sinoite (Si<sub>2</sub>N<sub>2</sub>O), B-vacancy pair (B<sub>Si</sub>–V<sub>N</sub>), charge -1, spin 1/2, about C1 symmetry, nucleus: B with 1 O at 1.42 Å and 2 N at 1.50 to 1.54 Å, part of the defect and with the most spin; DFT-HSE06 (remark: this charge is never the stable one; in a test radical the isotropic part was over 25% off the all-electron value); isotropic ¹¹B hyperfine coupling a: 75.7 MHz; axial ¹¹B hyperfine coupling b (A∥ = a + 2b): 15.8 MHz
h-BN, vacancy-H pair (V<sub>N</sub>–H<sub>i</sub>), at the measured lattice, charge +1, spin 1/2, about Cs symmetry, nucleus: B with 3 N at 1.42 to 1.45 Å, 2.5 Å from the atom with the most spin; r²SCAN on HSE06 geometries (remark: this charge is never the stable one; in a test radical the isotropic part was over 25% off the all-electron value); isotropic ¹¹B hyperfine coupling a: 23.8 MHz; axial ¹¹B hyperfine coupling b (A∥ = a + 2b): 1.65 MHz
4H-SiC in P63mc, interstitial B, 4H polytype, charge 0, spin 1/2, about Cs symmetry, nucleus: B with 1 C at 1.39 Å and 2 Si at 1.87 to 1.90 Å, part of the defect, 1.39 Å from the atom with the most spin; DD-PBE0 on HSE06 geometries (remark: this charge is never the stable one); isotropic ¹¹B hyperfine coupling a: -18.7 MHz; axial ¹¹B hyperfine coupling b (A∥ = a + 2b): 7.21 MHz; quadrupole coupling eQVzz/h of ¹¹B: 5.35 MHz; net spin on the atom (in its Voronoi cell): 0.073 electrons
Si, B-Ga pair (B<sub>Si</sub>–Ga<sub>Si</sub>), charge -1, spin 1/2, about C3v symmetry, nucleus: B with 3 Si at 2.05 Å and 1 Ga at 2.32 Å, part of the defect and with the most spin; r²SCAN on HSE06 geometries (remark: probably depends on the cell's size; in a test radical the isotropic part was over 25% off the all-electron value); isotropic ¹¹B hyperfine coupling a: 27.9 MHz; axial ¹¹B hyperfine coupling b (A∥ = a + 2b): 12.0 MHz
monoclinic HfO<sub>2</sub>, B dopant on a Hf site (B<sub>Hf</sub>), charge 0, spin 1/2, about C1 symmetry, nucleus: B with 3 O at 1.37 to 1.40 Å and 1 Hf at 2.54 Å, part of the defect, 3.39 Å from the atom with the most spin; DFT-HSE06 (remark: in a test radical the isotropic part was over 25% off the all-electron value); isotropic ¹¹B hyperfine coupling a: -0.03 MHz; axial ¹¹B hyperfine coupling b (A∥ = a + 2b): 0.53 MHz
AlN, B-vacancy pair (B<sub>Al</sub>–V<sub>Al</sub>), charge 0, spin 3/2, about C1 symmetry, nucleus: B with 4 N at 1.59 to 1.67 Å, part of the defect, 1.59 Å from the atom with the most spin; r²SCAN on HSE06 geometries (remark: in a test radical the isotropic part was over 25% off the all-electron value); isotropic ¹¹B hyperfine coupling a: -8.75 MHz; axial ¹¹B hyperfine coupling b (A∥ = a + 2b): 0.83 MHz
α-quartz SiO<sub>2</sub> in P3<sub>2</sub>21, B-Cu pair (B<sub>Si</sub>–Cu<sub>i</sub>), charge -1, spin 1/2, about C2 symmetry, nucleus: B with 4 O at 1.43 to 1.51 Å, part of the defect, 2.65 Å from the atom with the most spin; r²SCAN on HSE06 geometries (remark: this charge is never the stable one; in a test radical the isotropic part was over 25% off the all-electron value); isotropic ¹¹B hyperfine coupling a: 0.33 MHz; axial ¹¹B hyperfine coupling b (A∥ = a + 2b): 0.28 MHz
beta-Si3N4 in P63/m, B on Si's site next to P on Si's site, charge -1, spin 1/2, about C1 symmetry, nucleus: B with 4 N at 1.59 to 1.61 Å, part of the defect, 3.04 Å from the atom with the most spin; DD-PBE0 on HSE06 geometries (remark: this charge is never the stable one); isotropic ¹¹B hyperfine coupling a: 64.7 MHz; axial ¹¹B hyperfine coupling b (A∥ = a + 2b): 5.87 MHz; quadrupole coupling eQVzz/h of ¹¹B: -0.24 MHz; net spin on the atom (in its Voronoi cell): 0.056 electrons
zinc blende Si<sub>0.5</sub>Ge<sub>0.5</sub>, B-vacancy pair (B<sub>Si</sub>–V<sub>Si</sub>), an ordered alloy, charge 0, spin 1/2, about Cs symmetry, nucleus: B with 4 Ge at 2.07 to 2.18 Å, part of the defect, 6.01 Å from the atom with the most spin; r²SCAN on HSE06 geometries (remark: in a test radical the isotropic part was over 25% off the all-electron value); isotropic ¹¹B hyperfine coupling a: 1.72 MHz; axial ¹¹B hyperfine coupling b (A∥ = a + 2b): 0.57 MHz